transition state of the gas-phase protolysis Si(CH3)4 + CH3C(O)OH → Si(CH3)3(OC(CH3)(O)) + CH4, on the singlet potential energy surface
functional: ωB97X-D3(BJ)
bond-forming H···C distance: 1.32 Å
Mayer's bond order for the nascent hydrogen-carbon bond: 0.49

transition state of the gas-phase protolysis Ru(C2H5)Cp(CO)2 + H2O2 → Ru(OOH)Cp(CO)2 + C2H6, singlet channel, step 1 out of 2
functional: ωB97X-D3(BJ)
H-C internuclear distance for the bond formed in going from reactants to products: 1.32 Å
hydrogen-carbon bond order from Mayer analysis for the bond that the reaction forms: 0.47